Computed values

Crystal; Case; Theory; Remark; Potential energy V (zero for the slab at rest with the projectile far away) [eV]
initially bare TiN(100), after 11.2 exchanges per nm² of N for 2 O; one impact of a neutral 25 eV Ar atom, incident along the normal, on a line that passes 1.72 Å from O 0.4 Å above the top and 1.61 Å from O 0.2 Å above the top, slab at 0 K, at the moment of the greatest force on the projectile; RPBE on r2SCAN geometries; "not checked against measurements; one trajectory, not a mean"; 14.07
hydroxylated monoclinic-HfO2(-111) carrying 2.3 terminal and 2.3 bridging OH/nm², after 3.1/nm² substitutions of Cl for OH; one impact of a neutral 25 eV Ar atom, incident along the normal, on a line that passes 0.33 Å from Hf 1.4 Å below the top and 1.66 Å from O 0.9 Å below the top, slab at 0 K, at the moment of the greatest force on the projectile; r²SCAN; "not checked against measurements; one trajectory, not a mean"; 20.58
(100)-oriented Si0.5Ge0.5 (2×1 surface reconstruction, termination of 1 Cl/dimer atom); one impact of a neutral 50 eV Ar atom, incident along the normal, on a line that passes 1.58 Å from Cl 1.9 Å above the top and 1.82 Å from Si 2.5 Å below the top, slab at 0 K, at the moment of the greatest force on the projectile; RPBE on r2SCAN geometries; "not checked against measurements; one trajectory, not a mean"; 28.53
SiO2(101) (α-cristobalite) with a surface Cl density of 4.9 nm⁻²; one impact of a neutral 25 eV Ar atom, incident along the normal, on a line that passes 1.52 Å from Cl 1.5 Å above the top and 1.48 Å from Si 0.5 Å below the top, slab at 0 K, at the moment of the greatest force on the projectile; r²SCAN; "not checked against measurements; one trajectory, not a mean"; 7.01
bare Si(100), with buckled dimers (p(2×2)); one impact of a neutral 35 eV Ar atom, incident along the normal, aimed at a point 0.1 Å from the middle of the widest gap between the top atoms, on a line that passes 2.00 Å from Si 1.4 Å below the top and 0.10 Å from Si 2.7 Å below the top, slab at 0 K, at the moment of the greatest force on the projectile; RPBE on r2SCAN geometries; "not checked against measurements; one trajectory, not a mean"; 18.39
α-Al2O3(0001) hydroxylated to 15.3 bridging OH per nm²; one impact of a neutral 50 eV Ar atom, incident along the normal, on a line that passes 1.44 Å from H 0.8 Å above the top and 0.95 Å from O at the top, slab at 0 K, at the moment of the greatest force on the projectile; r²SCAN; "not checked against measurements; one trajectory, not a mean"; 12.49
clean (110) surface of molybdenum; one impact of a neutral 25 eV Kr atom, incident along the normal, on a line that passes 0.87 Å from Mo at the top and 0.84 Å from Mo 2.1 Å below the top, slab at 0 K, at the moment of the greatest force on the projectile; PBEsol on r2SCAN geometries; "not checked against measurements; one trajectory, not a mean"; 11.38
bare W(110); one impact of a neutral 25 eV O atom, incident along the normal, on a line that passes 0.87 Å from W at the top and 0.84 Å from W 2.1 Å below the top, slab at 0 K, at the moment of the greatest force on the projectile; r2SCAN+rVV10 on r2SCAN geometries; "not checked against measurements; one trajectory, not a mean"; 10.28